Q: What does GGA-PBE give for orthorhombic Co2C (dicobalt carbide) (Pnnm) (+3.6% biaxial strain in the (001) plane)?
A: The maximum distance from C to its first-shell neighbors is 1.954 Å and the strain perpendicular to the (001) plane is -2.943 %.